Calculated properties

Formula	Symmetry	Theory	Formation energy [eV/atom]
tetragonal Ca2MgF6	P4_2/mnm, #136	DFT-r2SCAN	-4.04
orthorhombic Cs2InP	Amm2, #38	r²SCAN+rVV10	-0.41
Ca4MgIr	C2/c	DFT-r2SCAN	-0.22
cubic Cs9Tl4O3	I23, #197	DFT-r2SCAN	-0.71
CsHgNpS3	Cmcm	r²SCAN+rVV10	-1.38
AgCuS6	C2/m	r²SCAN+rVV10	-0.02
tetragonal ZrNb	P4/nmm, #129	DFT-r2SCAN	0.06
Nd3S2Cl5	P21/c	r²SCAN+rVV10	-2.65
monoclinic YSc3O	P2_1/c, #14	DFT-r2SCAN	-1.21
rhombohedral Pd6BiSe	R-3m, #166	DFT-r2SCAN	-0.15
hexagonal LaAlBi2	P6/mmm, #191	r²SCAN+rVV10	-0.62
monoclinic LaCuZnFeO6	Pc, #7	r²SCAN+U	-1.81